Computed values

Calculations on an O atom (bonded to 2 In and 2 Zn; 2.51 Å from the defect) at an O vacancy holding two H (charge +2; as one H on metal and a hydroxyl; the missing O was bonded to 2 In and 2 Zn; nearest metals In at 1.9 Å, In at 2.1 Å, Zn at 2.4 Å, Zn at 3.1 Å and Ga at 3.6 Å) in amorphous InGaZnO4 of low density (5.53 g/cm³) with HSE06 on r2SCAN geometries (remark: such values missed their lab check; a learned potential made the glass) yield a ¹⁷O quadrupolar coupling constant C_Q of -2.47 MHz.